Computed values

At the HSE06 level, interstitial O in a TiN(001)/m-HfO2(010)/TiN(001) stack with an excess of 3.7 O per nm² (at interface 1, 1.7 Å away from the last atomic plane of the electrode, 9.4×10¹³ cm⁻²) (remark: one site in one model; not checked against measurements) shows a formation energy at the electrode's Fermi level (against O2 molecules) of -2.15 eV.
According to r²SCAN, a W vacancy in a stack of monoclinic HfO2(010) between W(110) electrodes with 5.6 more O per nm² (electrode plane in contact with the oxide, interface 1, first shell of 1 O + 10 W, defect coverage 9.4×10¹³ cm⁻²) (remark: one site in one model; not checked against measurements) has a formation energy at the electrode's Fermi level (against bcc W) of 1.46 eV.